amorphous oxide with a metal composition of In:Ga:Zn = 4:1:1, In atom (neighbours O at 2.07, 2.11, 2.13, 2.17, 2.19 and 2.47 Å; nearest metal In at 3.23 Å; 5.08 Å from the defect) at an O vacancy holding one H (charge 0; as H on metal; the missing O was bonded to 3 In and 1 Zn; nearest metals In at 1.9 Å, Ga at 1.9 Å, In at 2.5 Å, In at 3.0 Å and Zn at 3.0 Å) by LAK on r2SCAN geometries (remark: a learned potential made the glass; the structure isn't a minimum in HSE06; it may ionize in a larger cell; this form is never the stable one in HSE06) → s-orbital spin population in the atom's PAW sphere 0.001 electrons, p-orbital spin population in the atom's PAW sphere 0.000 electrons, atomic d spin population ρd within the PAW radius 0.000 electrons
the Si adatom on Si-terminated MnP-type PdSi(011), ideal cut, lowest-energy termination by RPBE (remark: not checked against measurements; this ideal face wouldn't be stable in equilibrium) → E_f^eff at 300 °C (relative to stoichiometric bulk) 0.01 eV
the reaction CH2CH* → CH2* + CH* on Ni(111) by harmonic transition-state theory on rev-vdW-DF2 (remark: this method missed its lab check on barriers) → decadic logarithm of the forward rate coefficient in s⁻¹ at 200 °C 5.4, decadic logarithm of the forward rate coefficient in s⁻¹ at 300 °C 6.7, decadic logarithm of the forward rate coefficient in s⁻¹ at 400 °C 7.6, log10 of the reverse rate constant in s⁻¹ at 300 °C, per site at unit coverages 6.1
*CH₂CHCHCH₂O + *O → *CH₂CHCHCHO + *OH on Rh(211) by harmonic transition-state theory on r2SCAN+rVV10//rev-vdW-DF2 (remark: the same calculation in rev-vdW-DF2 missed its lab check on barriers; the slab's lower magnetic state isn't used) → base-10 logarithm of the per-site forward rate constant in s⁻¹ at 200 °C and unit coverages 0.1, base-10 logarithm of the per-site forward rate constant in s⁻¹ at 300 °C and unit coverages 2.4, base-10 logarithm of the per-site forward rate constant in s⁻¹ at 400 °C and unit coverages 3.9, log10 of the reverse rate constant in s⁻¹ at 300 °C, per site at unit coverages -7.0
Hf₀.₅Zr₀.₅O₂ (polar orthorhombic, Pca2_1) co-doped with La on 12.5% and Ge on 6.25% of cation sites, with charge-compensating vacancies on 3.12% of the O sublattice, 0 GPa, one Hf₁₃Zr₁₃La₄Ge₂O₆₂ quasirandom supercell, spatially uniform +P to −P switching, cross-plane oxygen motion through Pbcm by r2SCAN+rVV10 (remark: includes an atom's hop to another site) → transition-state cell volume normalized per cation site 34.25 Å^3, calculated E_gap (at the transition state) 3.45 eV
the gas-phase dissociative ionization e⁻ + SnHEt → SnH⁺ + C2H5 + 2 e⁻ by ωB97M-V//ωB97X-D3(BJ) (remark: not checked against measurements) → 0 K thermochemical threshold energy 9.37 eV
monoclinic HfO2 (space group P21/c), F on O's site next to interstitial H, charge -2, on the O site with 4 Hf at 2.14 to 2.25 Å, atom: F with 3 Hf at 2.09 to 2.33 Å and 6 O at 2.39 to 2.69 Å, part of the defect by r²SCAN → QTAIM atomic charge of F in the ground state -0.81 e
CH3NH adsorbed on W(110) by RPBE//rev-vdW-DF2 (remark: the same calculation in rev-vdW-DF2 missed its lab check) → formation energy relative to CH₄(g), NH₃(g) and H₂(g) 0.38 eV
amorphous Al₂O₃ with 7.2 OH/nm², N,N-dimethylaniline adsorbed, 1.11 nm² of surface per supercell by transition-state theory on rev-vdW-DF2//r2SCAN+rVV10 (remark: not checked against measurements; one patch of a glass that a learned potential made; the slab has a lower form) → Arrhenius activation energy for molecular desorption (250 °C) 1.12 eV, log10 of the molecular desorption rate constant in s⁻¹ at 150 °C 6.0, log10 of the molecular desorption rate constant in s⁻¹ at 250 °C 8.6, log10 of the molecular desorption rate constant in s⁻¹ at 350 °C 10.3, log10 of the molecular desorption rate constant in s⁻¹ at 450 °C 11.5
AlN(10-10), with one NH2 on each top Al and one H on each top N, after adsorbing 4.3 HF per nm², removal of one surface atom as NH3(g), periodic surface cell, 0.93 nm² in area by r2SCAN+rVV10 (remark: not checked against measurements; an upper bound) → ΔE_rem (minimum over sites found, any ligands supplied by the surface) 0.54 eV
gas-phase dissociation SiMe(OMe)3 → SiMe(OMe)2 + OCH3 by PBE0-D3(BJ)//ωB97X-D3(BJ) (remark: not checked against measurements) → D_0 4.93 eV
ZrO₂ (polar orthorhombic, Pca2_1) co-doped with Al on 12.5% and Ge on 6.25% of cation sites, with charge-compensating vacancies on 3.12% of the O sublattice, no applied stress, one SQS realization with cell contents Zr₂₆Al₄Ge₂O₆₂ by r2SCAN+rVV10 (remark: the polar phase is strongly distorted) → ECN(Al) 4.8, average length of bonds to Al 1.870 Å, ECN(Zr) 6.1, average length of bonds to Zr 2.115 Å, ECN(Ge) 5.3, average length of bonds to Ge 1.896 Å
F-transfer step from adsorbed MoOF₂ to the Mo(321) surface, MoOF₂* → MoOF* + F* by optB88-vdW//rev-vdW-DF2 (remark: the same calculation in rev-vdW-DF2 missed its lab check; no saddle was found on the path) → forward barrier on the proposed reaction coordinate, measured from the adsorbed reactant 0.17 eV
gaseous tetraethyltin (SnEt4), C atom (bonded to 2 H, C and Sn; one of 4 alike), isolated molecular species by r2SCAN on r2SCAN+rVV10 geometries → Q_Bader of C (ground state) -0.33 e, final-state partial charge on C from Bader analysis, including the charge of the core hole -1.17 e
an O vacancy with added 2 F near the interface of amorphous HfO2 on amorphous SiO2, 0.3 Å into the amorphous HfO2 from interface 1 by HISS (remark: one site in one model; not checked against measurements) → −ΔE for the capture of 2 free F atoms, with q = 0 before and after capture 10.98 eV, total detachment energy of 2 F to free atoms, Fermi level at the conduction band edge of amorphous HfO₂ 10.98 eV
H-transfer step from adsorbed Ru(C₂H₅)F₄ to the Ru(0001) surface, Ru(C₂H₅)F₄* → Ru(C₂H₄)F₄* + H* by harmonic transition-state theory on RPBE//rev-vdW-DF2 → decadic logarithm of the forward rate coefficient in s⁻¹ at 200 °C 3.6, decadic logarithm of the forward rate coefficient in s⁻¹ at 300 °C 5.1, decadic logarithm of the forward rate coefficient in s⁻¹ at 400 °C 6.2, log10 of the reverse rate constant in s⁻¹ at 300 °C, per site at unit coverages 1.8